Simulation summary

Formula  Space group  Case  Functional  Remark  ΔE$_{sub}$ [eV]
In$_{6}$GaAs$_{7}$ (indium gallium arsenide)  P1  Ge$_{\mathrm{As}}$ defect (site 3 of 4), 1 of 14 replaced  DFT-HSE06  doubtful: it includes the strain energy of another functional's geometry  1.71
Ba$_{4}$BiSe$_{2}$ (barium bismuth selenide)  I4$_{1}$/amd  La$_{\mathrm{Ba}}$ defect, 1 of 16 replaced  DFT (LDA)  doubtful: it includes the strain energy of another functional's geometry  0.69
ilmenite-type MgGeO$_{3}$  -  In$_{\mathrm{Mg}}$ defect, 1 of 8 replaced  rev-vdW-DF2  doubtful: it includes the strain energy of another functional's geometry  4.67
Sr3Fe3Si2SbO14  P321  Zn substituting for Fe, 1 in 6  BEEF-vdW  not the ground state; doubtful: it includes the strain energy of another functional's geometry  0.73
βII-Li$_{2}$FeSiO$_{4}$  -  Sb$_{\mathrm{Fe}}$ defect, 1 of 4 replaced  DFT-r2SCAN  -  3.38
HfSi$_{2}$ (hafnium silicide)  C2/c  Nb$_{\mathrm{Hf}}$ defect, 1 of 10 replaced  DFT-HSE06  -  0.58
Mg3Y3Ir2Al  P31m  Ag substituting for Ir, 1 in 6  DFT-PBEsol  -  0.62
Cr3Si-type Mo$_{3}$Pt  -  W$_{\mathrm{Mo}}$ defect, 1 of 24 replaced  r2SCAN+SOC  doubtful: it includes the strain energy of another functional's geometry  0.19
wolframite InTaO$_{4}$  P2/c  Sc$_{\mathrm{In}}$ defect, 1 of 4 replaced  DFT-r2SCAN  -  -5.06
Pt$_{8}$In$_{2}$P (platinum indium phosphide)  Cmmm  Ga$_{\mathrm{In}}$ defect, 1 of 6 replaced  r2SCAN+D3(BJ)-ATM  -  0.11
SrMg$_{2}$InSn intermetallic  I4mm  La$_{\mathrm{Sr}}$ defect, 1 of 9 replaced  MACE-MPA-0 (machine-learned potential)  -  -0.20
SrGe$_{2}$O$_{5}$  C2/c  Ga$_{\mathrm{Ge}}$ defect (6-fold site), 1 of 8 replaced  DFT-r2SCAN  -  1.25
Sr$_{2}$Cu$_{3}$InGe$_{4}$ (strontium copper indium germanide)  P-4m2  Ga$_{\mathrm{In}}$ defect, 1 of 4 replaced  DFT (LDA)  doubtful: it includes the strain energy of another functional's geometry  -0.28
Chevrel-phase Mo$_{6}$BiSe$_{8}$  -  W$_{\mathrm{Mo}}$ defect, 1 of 12 replaced  DFT-r2SCAN  doubtful: the cells may differ in a second way, such as a distortion that only some of them made, so their differences needn't come from the stated change  0.53
AgSbTe$_{2}$  I4$_{1}$/amd  Ge$_{\mathrm{Sb}}$ defect, 1 of 8 replaced  DFT-PBEsol  -  0.04
Nb$_{6}$RuIn intermetallic  Pm-3  Ir$_{\mathrm{Ru}}$ defect, 1 of 4 replaced  mBEEF  doubtful: it includes the strain energy of another functional's geometry  -0.83
Au$_{3}$Ag$_{12}$Cu intermetallic  P4/mmm  Pb$_{\mathrm{Ag}}$ defect (site 1 of 5), 1 of 24 replaced  DFT-HSE06  -  0.21
W2O3I4  P-1  Se substituting for I (site 3 of 3), 1 in 16  r2SCAN+rVV10  -  0.60
CoGa2  Fddd  Fe substituting for Co, 1 in 12  MACE-MPA-0 (machine-learned potential)  -  0.20
Cd2GeAs4  Pnma  Pd substituting for Cd, 1 in 8  DFT-PBEsol  -  0.14
laitakarite (Bi$_{4}$Se$_{3}$)  R-3m  Ge$_{\mathrm{Bi}}$ defect (6-fold site), 1 of 16 replaced  r2SCAN-L  doubtful: it includes the strain energy of another functional's geometry  0.47
MgZr$_{4}$Se$_{8}$ (magnesium zirconium selenide)  C2/m  I$_{\mathrm{Se}}$ defect (site 1 of 3), 1 of 16 replaced  MS0  doubtful: it includes the strain energy of another functional's geometry  0.87
YAlO3  Pnma  As substituting for Al, 1 in 8  DFT-r2SCAN  -  7.95
CdZn2S3  Imm2  Ag substituting for Cd, 1 in 5  DFT-r2SCAN  -  2.20